Simulation summary

Task: estimate the r2SCAN+rVV10 result for monoclinic sodium lanthanum chloride NaLaCl4 (C2/c, No. 15).
Answer: Bader volume averaged over Na sites 9.0 Å^3, Bader volume averaged over La sites 20.1 Å^3 and Bader volume averaged over Cl sites 31.3 Å^3

Q: What does r2SCAN give for hexagonal GeO6RaTe (P-6c2, No. 188)?
A: The formation energy from the elements is -1.93 eV/atom.